First-principles data

MgIn4N5 (space group I-4) / r2SCAN+rVV10 / density: 6.13 g/cm³ / formation energy ΔEcp relative to the most competing phases: 157 meV/atom / cohesive energy Ec: 3.76 eV atom⁻¹ / electronic density of states at the Fermi level N(EF): 0.43 per eV per atom
MnTiN2 (space group P2/c) / DFT-r2SCAN / density: 5.42 g/cm³ / formation energy ΔEcp relative to the most competing phases: 71 meV/atom / cohesive energy Ec: 5.57 eV atom⁻¹ / electronic density of states at the Fermi level N(EF): 0.06 per eV per atom